| compound | symmetry | system | functional | remark | formation energy [eV] |
|---|---|---|---|---|---|
| orthorhombic NbReSe8W2 | Imm2 | neutral V_Se defect (site 4 of 4), 24 atoms per supercell, pure elements as reference | PET-MAD-S 1.6+D3(BJ) (machine-learned potential) | - | 2.79 |
| trigonal AuInY | P31m | neutral Au_Y defect, 27 atoms per supercell, pure elements as reference | r2SCAN+SOC | doubtful: it includes the strain energy of another functional's geometry | 2.78 |
| trigonal Al6RhZn2 | P31m | neutral Zn_Al defect (13-fold site), 27 atoms per supercell, pure elements as reference | r2SCAN+D3(BJ) | - | 0.21 |
| monoclinic Nb3Ti4 | P21/m | neutral Ti_Nb defect (site 1 of 3), Nb-rich environment, 28 atoms per supercell | HSE06 | doubtful: it includes the strain energy of another functional's geometry | -0.09 |
| MgY2Pd3Al4 | P-4m2 | neutral Kr interstitial, 30-atom cell, from the pure elements | r²SCAN | - | 5.25 |
| orthorhombic Br3Mo | Pmmn | neutral Cu_i defect, Br-rich environment, 32 atoms per supercell | mBEEF | doubtful: it includes the strain energy of another functional's geometry | 1.87 |
| monoclinic Ge5Si2Sn | Pm | neutral V_Si defect (site 2 of 2), 32 atoms per supercell, pure elements as reference | vdW-DF3-opt2 | doubtful: it includes the strain energy of another functional's geometry | 1.17 |
| cubic NbRuTa2 | Fm-3m | neutral V_Ru defect, 32 atoms per supercell, pure elements as reference | r²SCAN | - | 5.09 |
| trigonal CuNiRu | P3m1 | neutral Ni_Cu defect, 27 atoms per supercell, pure elements as reference | PBEsol | - | -0.05 |
| monoclinic AlCa6Zn | C2/m | neutral V_Al defect, 32 atoms per supercell, pure elements as reference | r²SCAN | doubtful | 0.98 |
| hexagonal Ga6Ni4Y | P-6m2 | neutral V_Ni defect (8-fold site), 33 atoms per supercell, pure elements as reference | PBEsol | - | 1.32 |
| ScHf2ZrN4 | P2/m | neutral Hf-on-Sc antisite, 32-atom cell, from the pure elements | r2SCAN+SOC | doubtful: it includes the strain energy of another functional's geometry | 0.93 |
| tetragonal InMg9Sn2 | P4/mmm | neutral In_Sn defect, 24 atoms per supercell, pure elements as reference | PBEsol | - | 0.29 |
| tetragonal GaPtSi | P4/nmm | neutral Pt_Si defect, 24 atoms per supercell, pure elements as reference | r2SCAN+rVV10+SOC | - | 1.19 |
| monoclinic Al2In3P4Sb | Cm | neutral V_Al defect (next to 1 P and 3 Sb), 30 atoms per supercell, pure elements as reference | r²SCAN | - | 2.91 |
| orthorhombic B2Fe2NbTa | Amm2 | neutral V_Nb defect, 30 atoms per supercell, pure elements as reference | r²SCAN | - | 4.47 |
| hexagonal In4Ir2Y3 | P-6 | neutral Ir_Y defect, 27 atoms per supercell, pure elements as reference | GAM | doubtful: it includes the strain energy of another functional's geometry | 2.82 |
| trigonal Ga2HfPd3 | P-3m1 | neutral V_Ga defect (next to 6 Hf and 8 Pd), 36 atoms per supercell, pure elements as reference | PET-OMAD-S (machine-learned potential) | - | 2.27 |
| tetragonal Al8CoLa2 | P4/mmm | neutral V_Al defect (site 3 of 3), 33 atoms per supercell, pure elements as reference | PBEsol | - | 1.88 |
| cubic AsBa2 | Fm-3m | neutral Ba_As defect, As-rich environment, 24 atoms per supercell | MACE-MPA-0 (machine-learned potential) | - | 6.35 |
| monoclinic Al8CuRh2 | C2/m | neutral Cu_Rh defect, 33 atoms per supercell, pure elements as reference | optB86b-vdW | doubtful: it includes the strain energy of another functional's geometry | 1.92 |
| trigonal CuIn3Ni | P3m1 | neutral V_In defect (next to 3 Cu, 6 In and 2 Ni), 30 atoms per supercell, pure elements as reference | r²SCAN | - | 0.88 |
| Sc2InN3 | P2/m | neutral In vacancy, 24-atom cell, from the pure elements | OFR2 | doubtful: it includes the strain energy of another functional's geometry | 4.94 |
| rhombohedral Cr3InTe8V | R3m | neutral Vac_Te defect (next to 2 Cr, 1 In and 1 V), 26 atoms per supercell, pure elements as reference | PET-OMat-S (machine-learned potential) | - | 1.37 |